BEEF-vdW on rev-vdW-DF2 geometries run on bare Ta(110) substrate, ordered monolayer of the thiol C10H5F17S (R-SH → RS* + ½ H2, R = 1H,1H,2H,2H-perfluorodecyl), 3.72 molecules per nm², 2 per cell (remark: not checked against measurements) finished: grafting energy per molecule from the vapour onto the ungrafted surface (favourable when negative) = -3.36 eV, WF of the uncoated surface = 5.01 eV
transition-state theory on optB88-vdW//r2SCAN+rVV10 run on a-Al2O3 (7.2 OH/nm²), MoO2Cl2 adsorbed on a full inhibitor layer of (diethylamino)trimethylsilane (bound by SiMe3(NEt2) + H* → SiC3H9* + C4H11N; 2.7 per nm²), less one molecule per cell,, 1.11 nm² cell (remark: not checked against measurements; one patch of a glass that a learned potential made; the slab has a lower form; with estimated vibrations) finished: Ea(molecular desorption, 400 °C) in the Arrhenius rate law = 1.19 eV, log10 of the rate coefficient for molecular desorption in s⁻¹ at 250 °C = 6.3, log10 of the rate coefficient for molecular desorption in s⁻¹ at 400 °C = 8.9, log10 of the rate coefficient for molecular desorption in s⁻¹ at 550 °C = 10.5
B2GP-PLYP-D3(BJ)//ωB97X-D3(BJ) run on gas-phase dissociative ionization e⁻ + YCl2(NHMe) → YCl2⁺ + NHMe + 2 e⁻ (remark: not checked against measurements) finished: thermochemical threshold at 0 K = 10.60 eV
RPBE run on a 4-atom W cluster on bare TiN(100), unreacted with the surface (remark: the same calculation in r2SCAN+rVV10 missed its lab check) finished: energy of the heaped or upright form less the flat-lying form = 1.65 eV
TASK on r2SCAN geometries run on β-Ga2O3 (C2/m) with substitutional I_O at a concentration of 1.6×10²¹ cm⁻³ (2.78% of O sites), periodic array of neutral dopants, site beside 3 Ga (1 of them tetrahedral), at the undoped r2SCAN lattice, no spin-orbit coupling (remark: not checked against measurements; forms that distort the whole host were lower; the Fermi level is uncertain) finished: EF − E_CBM = 1.286 eV
RPBE//rev-vdW-DF2 run on RuO2 on CO/Ru(0001) at a precoverage of 3.9 CO/nm², 1.02 nm² cell (remark: the same calculation in rev-vdW-DF2 missed its lab check on clean surfaces) finished: E_ads (negative if bound) = -3.23 eV, ΔΔE_ads vs. clean surface (positive = weaker binding) = 0.31 eV
CCSD(T) with measured sublimation enthalpies run on net process consuming one MoOCl4(g) and 4/3 NH3(g) and producing 2/3 N2(g), 1/2 O2(g) and 4 HCl(g) per atom of solid Mo deposited finished: ΔH_rxn(298 K) = 2.30 eV
rev-vdW-DF2 on r2SCAN+rVV10 geometries run on one Ru atom on suspended single-layer 1H-WSe2 with a pair of neighbouring V_Se in the upper face (remark: the same calculation in r2SCAN+rVV10 missed its lab check) finished: Eb at the lowest-energy site, relative to the free atom (positive = bound) = 5.47 eV, saddle-point energy for permeation relative to the free atom = -1.56 eV, energy of the most strongly bound site measured from the adatom state on the pristine sheet = -2.96 eV, transition-state energy for passing through the sheet, relative to an adatom on the pristine sheet = 0.94 eV
LAK on r2SCAN geometries run on low-density amorphous InGaZnO4 (4.75 g/cm³), O atom (neighbours In at 2.14 Å (which has 5 O), Zn at 2.16 Å (4 O), In at 2.23 Å (5 O), In at 2.28 Å (5 O); 2.33 Å from the defect) at interstitial H (charge 0; as H on metal; nearest metals Zn at 1.7 Å, In at 2.6 Å, In at 2.8 Å, In at 3.0 Å and Ga at 3.2 Å) (remark: a learned potential made the glass; the structure isn't a minimum in HSE06; this form is never the stable one in HSE06) finished: ¹⁷O isotropic hyperfine coupling constant = -33.1 MHz, ¹⁷O hyperfine tensor eigenvalue closest to zero = -18.6 MHz, intermediate-magnitude ¹⁷O A-tensor principal component = -18.9 MHz, largest-magnitude ¹⁷O A-tensor principal component = -61.9 MHz
r2SCAN+rVV10 run on short-circuited Ir(111)/wurtzite ZnO(0001)/Ir(111) capacitor, 8 cation planes thick, fcc Ir strained to fit the film, abrupt single-domain model (remark: not checked against measurements) finished: out-of-plane strain at the film centre with respect to bulk constrained to the same in-plane lattice = 0.3 %, average out-of-plane polar off-centering of cations relative to anions in the bulk = 0.63 Å
r2SCAN ΔSCF on r2SCAN+rVV10 geometries run on H-terminated Si0.5Ge0.5(100)-(2×1) (one H per dimer atom), Cl atom (in Cl2HMoO; bonded to Mo; one of 2 alike) of reacted MoO2Cl2 (split into Cl2HMoO (with H from the slab, on Ge) and O (on Si)), coverage 0.82 per nm² (remark: not checked against measurements; one random arrangement of the alloy; other products may be lower; less sure, as electrons probably drifted into a level that the hole pulls down) finished: Cl 2p3/2 binding energy shift relative to Cl bonded to Mo in gas-phase MoO2Cl2 = -2.74 eV, final-state term of ΔBE(Cl 2p3/2) vs. gas-phase MoO2Cl2 (reference Cl bonded to Mo) = -2.05 eV
transition-state theory on optB88-vdW//r2SCAN+rVV10 run on clean C54-TiSi2(001) surface, reaction HfCl4 → HfCl3* + Cl* at a full inhibitor layer of acetylacetone (enol) (bound by Hacac → C5H7O2* + H*; 2.6 per nm²), 1.57 nm² cell, gas at 10 Pa (remark: not checked against measurements; an unconfirmed saddle; other bonds change too; the inhibitors move aside, over an unknown barrier; the product can fall back, so it assumes a further step that takes 1 s; the slab has a lower form; with estimated vibrations) finished: log10(r_net / s⁻¹) per site at 150 °C, competing reactions neglected = -17.4, log10(r_net / s⁻¹) per site at 250 °C, competing reactions neglected = -16.7, log10(r_net / s⁻¹) per site at 350 °C, competing reactions neglected = -16.2